Calculated properties

| Crystal | Case | Theory | Ir-F separation at the saddle point (bond formed in the reaction) [Å] | Interatomic Ir-F distance in the activated complex (bond cleaved by the reaction) [Å] | Minimum possible magnitude of the TS imaginary frequency [cm^-1] |
|---|---|---|---|---|---|
| Ir(111) with 3.9×10¹⁴ F/cm² on its terrace | etch step *IrF4 + *F → IrF5(g) (the Ir is an adatom, and takes F from the terrace), 1.02 nm^2 surface supercell | r2SCAN+rVV10 | 2.53 | 2.02 | 148 |